CaGa$_2$TeO$_6$ (C2/c, monoclinic) | r2SCAN | minimum gallium–oxygen bond distance d$_{min}$ 1.83 Å | minimum tellurium–oxygen bond distance d$_{min}$ 1.95 Å | minimum calcium–oxygen bond distance d$_{min}$ 2.23 Å
2H-barium nickel trioxide | r2SCAN+U | C$_{11}$ 172 GPa | C$_{12}$ 65.7 GPa | C$_{13}$ 37.1 GPa | C$_{33}$ 275 GPa | C$_{44}$ 6.3 GPa
BaNiP$_2$O$_7$ (P-1, triclinic) | HSE06 | calculated E$_g$ 5.1 eV
CsRb2I3 (P-3m1) | r2SCAN shifted to the HSE06 gap+SOC | threshold energy for direct absorption of 1 per micrometer 4.65 eV | calculated onset–gap separation (E$_{onset}$ − E$_{gap}$) 0.03 eV | threshold energy for direct absorption of 10 per micrometer 5.36 eV | α$_{direct}$ at λ = 589 nm 0.00 per μm | ideal solar cell efficiency η (thickness L = 0.5 μm, direct absorption) 0.0 %
Ba2AmSnO6 (Fm-3m) | r2SCAN | average volume per atom 16 Å^3/atom
murchisite (Cr$_5$S$_6$) | r2SCAN | C$_{11}$ 135 GPa | C$_{12}$ 55.6 GPa | C$_{13}$ 53.4 GPa | C$_{33}$ 148 GPa | C$_{44}$ 18.5 GPa | C$_{15}$ 15.1 GPa
CaPaO2N (#140) | r2SCAN | formation energy from the elements -2.9 eV/atom
Fe3CuN (Pm-3m) | r2SCAN | volume dependence of the magnetic moment, ∂ln m/∂ln V 0.53 | hydrostatic bulk modulus 196 GPa
francium magnesium antimonide FrMgSb (P4/nmm, tetragonal) | r2SCAN+rVV10 | EFG tensor eigenvalue V$_{zz}$ for Sb -0.131 ×10²¹ V/m² | Sb quadrupolar asymmetry parameter η$_Q$ 0.00 | Sb quadrupolar coupling constant C$_Q$ (absolute value) 1.72 MHz | maximum antimony nuclear quadrupole resonance (NQR) frequency 0.517 MHz
zirconium nickel phosphide Zr$_2$NiP$_2$ (P6$_3$/mmc, hexagonal) | r2SCAN | interband imaginary permittivity ε″ at 3 eV 14 | interband imaginary permittivity ε″ at 5 eV 9.2
Ag3Ga7 (C2/m) | r2SCAN | volume-specific absorption cross-section σ$_{abs}$/V of a small sphere in H₂O (400–700 nm) 5.9 μm²/μm³ | volume-specific absorption cross-section σ$_{abs}$/V of a small sphere in H₂O (700–1350 nm) 1.6 μm²/μm³
magnesium zirconium nitride MgZrN$_2$ (I4$_1$/amd, tetragonal) | r2SCAN | shear modulus of elasticity 142 GPa | modulus of elasticity in tension 345 GPa | Poisson's ratio ν 0.21 | density ρ 5.21 g/cm^3 | hydrostatic bulk modulus 193 GPa | elastic anisotropy index Aᵁ 0.33
La3MnO6 (Cmc21) | HSE06 | calculated minimum direct energy gap 2.27 eV
tantalum iron silicide Ta$_4$FeSi (P4/mcc, tetragonal) | r2SCAN | EFG tensor eigenvalue V$_{zz}$ for Si 3.48 ×10²¹ V/m² | Si quadrupolar asymmetry parameter η$_Q$ 0.00
Hf-Ni-Pt-Zn compound HfNiPtZn (I-4m2, tetragonal) | r2SCAN | ρλ figure of merit along the worst transport axis 53.4 ×10⁻¹⁶ Ω m²
Sb$_2$O$_2$Se (I4/mmm, tetragonal) | r2SCAN shifted to the HSE06 gap | real part of the refractive index at 589 nm with the electric field perpendicular to c 4.62 | c-axis refractive index at 589 nm 3.76
indium plutonium fluoride InPuF$_6$ (Fm-3m, cubic) | r2SCAN | site-resolved magnetic moment (Pu) 4.39 μ_B
lanthanum palladium platinum germanide La$_2$PdPt$_4$Ge$_3$ (P-4m2, tetragonal) | r2SCAN | volume-specific absorption cross-section σ$_{abs}$/V of a small sphere in H₂O (400–700 nm) 19 μm²/μm³ | volume-specific absorption cross-section σ$_{abs}$/V of a small sphere in H₂O (700–1350 nm) 7.3 μm²/μm³
Y-Ag-Au compound YAgAu (I4mm, tetragonal) | r2SCAN | interband imaginary permittivity ε″ at 0.5 eV 6.8 | interband imaginary permittivity ε″ at 0.75 eV 7.5 | interband imaginary permittivity ε″ at 1 eV 8.6 | interband imaginary permittivity ε″ at 1.25 eV 13 | interband imaginary permittivity ε″ at 1.5 eV 18 | interband imaginary permittivity ε″ at 2 eV 21
gold iridium sulfide AuIrS$_2$ (R-3m, rhombohedral) | r2SCAN shifted to the HSE06 gap | n$_∞$ 3.10 | optical dielectric constant 9.64 | optical constant n at 589 nm 3.47 | zero-frequency electronic birefringence Δn(0) 0.127 | refractive-index anisotropy at 589 nm 0.256 | threshold energy for direct absorption of 1 per micrometer 2.50 eV
MgCoP$_2$O$_7$ (C2, monoclinic) | r2SCAN+U | band-gap shift per unit pressure -2.4 meV/GPa | calculated derivative of the band gap with respect to ln V 0.32 eV | calculated slope of the minimum direct gap vs. ln(V/V$_0$) 0.19 eV | volume dependence of the magnetic moment, ∂ln m/∂ln V 0.00 | hydrostatic bulk modulus 131 GPa
Ag$_3$Co(CN)$_6$ (P-31m, trigonal) | r2SCAN shifted to the HSE06 gap | threshold energy for direct absorption of 1 per micrometer 5.01 eV | calculated onset–gap separation (E$_{onset}$ − E$_{gap}$) 0.15 eV | threshold energy for direct absorption of 10 per micrometer 5.10 eV | α$_{direct}$ at λ = 589 nm 0.00 per μm | ideal solar cell efficiency η (thickness L = 0.5 μm, direct absorption) 0.0 %
lanthanum zirconium palladium antimonide LaZrPd$_2$Sb$_2$ (P-3m1, trigonal) | r2SCAN | Fermi-level DOS projected onto La 5d orbitals (per eV per La atom) 0.21 | Fermi-level DOS projected onto La 4f orbitals (per eV per La atom) 0.046 | Fermi-level DOS projected onto Zr 4d orbitals (per eV per Zr atom) 0.54 | Fermi-level DOS projected onto Pd 4d orbitals (per eV per Pd atom) 0.097 | Fermi-level DOS projected onto Sb 5s orbitals (per eV per Sb atom) 0.003 | Fermi-level DOS projected onto Sb 5p orbitals (per eV per Sb atom) 0.083
V2CrRh (P4/mmm) | r2SCAN | volume-specific absorption cross-section σ$_{abs}$/V of a small sphere in H₂O (400–700 nm) 8.8 μm²/μm³ | volume-specific absorption cross-section σ$_{abs}$/V of a small sphere in H₂O (700–1350 nm) 3.8 μm²/μm³
cerium yttrium nitride Ce$_5$YN$_6$ (C2/m, monoclinic) | r2SCAN | net magnetization 0.20 T | spin polarisation at the Fermi level 70 %
Zr$_3$InCN (P-3m1, trigonal) | r2SCAN | lightness (L*) 78 | CIE a* 0.00 | color parameter b* 3 | CIELAB chroma 3
platinum chromium selenide PtCrSe$_4$ (C2/m, monoclinic) | HSE06 | calculated E$_g$ 0.0 eV
Sr-Pd-Bi compound SrPd$_2$Bi (R-3m, rhombohedral) | r2SCAN+rVV10 | wavelength at the reflectance minimum 420 nm | R at the reflectance dip 31 %
Mg-Ni-Sn compound MgNi$_2$Sn$_2$ (Pmmn, orthorhombic) | r2SCAN | free-carrier plasma energy without interband screening 5.19 eV | minimum unscreened plasma energy over polarizations 3.77 eV | ħω of the lowest plasmon 14.73 eV | plasmonic figure of merit −ε′/ε″ at 633 nm 0.19 | α$_s$ (opaque sample) 42 % | visible light transmittance of a 10 nm film 29 %
C$_{10}$H$_8$FNO$_2$S (P-1, triclinic) | r2SCAN+rVV10 | hole mass along the a-axis 7.9 mₑ
platinum gold germanide PtAuGe$_3$ (C2/m, monoclinic) | r2SCAN | reflectivity at 450 nm 58 % | reflectivity at 550 nm 60 % | reflectivity at 633 nm 61 % | reflectivity at 650 nm 61 %
C$_6$H$_5$OF (P2$_1$, monoclinic) | r2SCAN+rVV10 | formation energy from the elements -0.3 eV/atom